Q: What does HSE06@PBE give for a sheet of InCl?
A: The calculated minimum direct band gap is 3.534 eV.

Task: estimate the r²SCAN result for σ-AlTa2 (under an applied pressure of 5 GPa).
Answer: lattice parameter along the a axis 9.822 Å, unit-cell edge length c 5.150 Å, volumetric mass density 13.00 g/cm³, mean distance to the closest neighbouring atom 2.631 Å, minimum distance from Al to its nearest neighbors 2.653 Å and distance from aluminum to the furthest atom in its first coordination sphere 3.035 Å
Measurements on AlTa2 (Nb2Al type, P42/mnm) at ambient pressure find a = 9.828, c = 5.232 Å. Measurements on AlTa2 (P42/mnm) at ambient pressure find a density of 12.774 g/cm³ (X-ray).

Q: What does GGA-PBEsol give for O2-LCO?
A: The lowest optical phonon frequency at Γ (imaginary shown as negative) is 64.88 cm⁻¹.

Task: estimate the SevenNet-l3i5 (machine-learned potential) result for NiFeMn6 (space group Pm-3) (remark: without LO-TO splitting).
Answer: maximum zone-center phonon frequency (no LO-TO splitting) 355 cm⁻¹

Task: estimate the PBE+D3(BJ) result for As2AlB3N6 (space group P3m1) (under an applied pressure of 2 GPa).
Answer: lattice parameter along the a axis 2.660 Å, unit-cell edge length c 20.30 Å, volumetric mass density 3.915 g/cm³, mean distance to the closest neighbouring atom 1.715 Å, minimum distance from As to its nearest neighbors 1.860 Å and distance from arsenic to the furthest atom in its first coordination sphere 2.010 Å

Task: estimate the SevenNet-0+D3(BJ) (machine-learned potential) result for Cd2Zn2S3Se (space group R3m) (-1.5% uniaxial strain along [0001]).
Answer: volume per atom 22.9 Å³/atom

Task: estimate the SevenNet-0 (machine-learned potential) result for VZrN2 (space group P4/mmm) (remark: without LO-TO splitting).
Answer: maximum zone-center phonon frequency (no LO-TO splitting) 462 cm⁻¹

Task: estimate the GGA-PBE result for Ni2Pd2SeSTe2 (space group P3m1).
Answer: calculated bandgap 0.00 eV

Task: estimate the PET-OMat-S (machine-learned potential) result for Ru2V3Nb3 (space group R3m).
Answer: lowest optical phonon frequency at Γ (imaginary shown as negative) 133.8 cm⁻¹

Task: estimate the r²SCAN result for 4H-zinc sulphide (space group P63mc) (remark: doubtful: it includes the strain energy of another functional's geometry).
Answer: E_f -0.98 eV per atom
Measurements on ZnS (sphalerite, F-43m) find a formation enthalpy of -206 kJ/mol (298 K).

Task: estimate the vdW-DF-C09 result for SnGe2SiO8 (space group Imm2) (under an applied pressure of 4 GPa).
Answer: hole effective mass mh* harmonically averaged over directions 1.315 m₀

Task: estimate the GGA-PBEsol result for CeRhCd2In3 (space group P-4m2) (+3% biaxial strain in the (100) plane).
Answer: net spin moment 0.09 μ_B/atom

Task: estimate the GGA-PBEsol result for hafnium titanate (space group Pmn21).
Answer: lattice parameter along the a axis 3.882 Å, b-axis length 6.209 Å, unit-cell edge length c 9.223 Å, volumetric mass density 4.338 g/cm³ and mean distance to the closest neighbouring atom 1.883 Å
In the lab, HfTiO4 (Pbcn) shows a density of 7.21 g/cm³.

Q: What does PBE+D3 give for HgSrPBr (space group Pmm2) (-2% [001] uniaxial strain)?
A: The calculated minimum direct band gap is 0.953 eV.

Q: What does GGA-PBE give for AlSi2NbO8 (space group I-4m2)?
A: The E_f is -2.66 eV per atom.

Task: estimate the PET-OMat-S (machine-learned potential) result for Al4P3As (space group Pmm2).
Answer: volume per atom 21.5 Å³/atom